DFT results

crystal & symmetry & case & functional & remark & result \\
\hline
Al2STe2 & Imm2 & on the lattice of Ga2STe2 & DFT-r2SCAN & - & mean distance to the nearest neighbour 2.376 Å; mean distance from the Al site to its first shell of neighbours 2.197 Å \\
aluminum carbide (AlC$_{2}$) & No. 191 & same cell size and shape as AlB$_{2}$ & HISS & - & mean Fermi velocity 9.761 10⁵ m/s \\
sodium iridium telluride (NaIrTe$_{2}$) & No. 194 & ε$_{biax}$ = +1.5% in the (0001) plane & DFT-HSE06 & - & volume 26.4 Å³ per atom \\
La-Pt-Zn-Ag compound La$_{2}$Pt$_{4}$ZnAg$_{3}$ & No. 21 & ε$_{biax}$ = +2% in the (100) plane & DFT-r2SCAN & - & calculated band gap 0.00 eV \\
GaAl3N3As & P3m1 & -0.8% biaxial strain in the (0001) plane & DFT-r2SCAN & - & volume 13.0 Å³ per atom \\
tantalum niobium nitride (TaNb$_{2}$N) & No. 65 & - & DFT-PBEsol & - & calculated band gap 0.00 eV \\
barium scandium niobium oxide (Ba$_{2}$ScNbO$_{6}$) & No. 12 & same cell size and shape as Sr$_{2}$ScNbO$_{6}$ & DFT-r2SCAN & without LO-TO splitting & highest zone-center phonon 867 cm⁻¹ \\
ordered BaScAs$_{0.5}$P$_{0.5}$ & No. 74 & - & DFT-r2SCAN & - & lattice constant a 6.093 Å; lattice constant b 6.096 Å; lattice constant c 21.40 Å; density 3.932 g/cm³; mean distance to the nearest neighbour 2.934 Å \\
Ta-Cu-Rh-Zn compound TaCuRhZn & No. 119 & - & DFT-r2SCAN & - & density 12.07 g/cm³; mean distance to the nearest neighbour 2.659 Å; lattice constant a 4.084 Å; lattice constant c 6.811 Å; mean distance from the Cu site to its 12 nearest neighbours 2.735 Å \\
Ba2TiSnS6 & Fm-3m & - & DFT-PBEsol & - & Poisson's ratio (Hill average) 0.289; longitudinal speed of sound in a polycrystal 5.098 km/s; transverse speed of sound in a polycrystal 2.776 km/s; elastic Debye temperature 323.2 K \\
lanthanum silver silicide (LaAg$_{3}$Si) & No. 107 & - & DFT (LDA) & - & density of states within about 0.2 eV of the Fermi level 0.633 states/eV per atom \\
Cu-Sn compound CuSn$_{2}$ & No. 58 & same cell size and shape as AuSn$_{2}$ & DFT-PBEsol & without LO-TO splitting & highest zone-center phonon 164 cm⁻¹ \\
InRhPdZn & F-43m & - & SCAN+rVV10 & - & density of states within about 0.2 eV of the Fermi level 0.463 states/eV per atom; mean Fermi velocity 5.574 10⁵ m/s \\
LaSbO4 & I41/a & - & DFT-r2SCAN & doubtful & hole mass (harmonic mean over directions) 4.055 m_e \\
Pt-In compound PtIn$_{2}$ & No. 225 & - & SCAN & - & calculated band gap 0.00 eV \\
La-Cu-Au-Ag compound LaCuAuAg & No. 160 & - & DFT-r2SCAN & - & density of states within about 0.2 eV of the Fermi level 0.576 states/eV per atom; mean Fermi velocity 4.991 10⁵ m/s; Drude plasma energy (mean over directions) 4.324 eV; Drude plasma energy (in the basal plane) 4.776 eV; Drude plasma energy (along c) 3.234 eV; resistivity times mean free path, ρλ (mean over directions) 15.87 10⁻¹⁶ Ω m² \\